DFT results

CdSnTe$_2$ in P2/m
functional: GGA-PBE
lattice parameter a: 6.262 Å
unit cell dimension b: 6.262 Å
unit-cell edge length c: 9.882 Å

VHf2NbC4 in Pmmm
functional: SCAN
electronic DOS in a window of about ±0.4 eV centered on the Fermi energy: 0.364 states/eV per atom